Simulation summary

Mn$_{3}$Ag$_{2}$Ge$_{3}$ (space group Pn-3m) was studied in DFT-PBE, where its calculated E$_{g}$ sampled on the k-grid (possibly larger than the full-zone gap, set to 0 when less than 0.1 eV) equals 0.00 eV.
MgYV2O6 (space group P21) was studied in PBE+U, where its calculated E$_{g}$ sampled on the k-grid (possibly larger than the full-zone gap, set to 0 when less than 0.1 eV) equals 1.19 eV.
Tm$_{2}$Ni$_{3}$B$_{2}$C$_{4}$ (space group Cmmm) was studied in DFT-PBE (remark: 4f levels left out), where its calculated E$_{g}$ sampled on the k-grid (possibly larger than the full-zone gap, set to 0 when less than 0.1 eV) equals 0.00 eV.
Ag5CoSi2O8 (space group C2) was studied in DFT-r2SCAN, where its calculated E$_{g}$ sampled on the k-grid (possibly larger than the full-zone gap, set to 0 when less than 0.1 eV) equals 0.00 eV.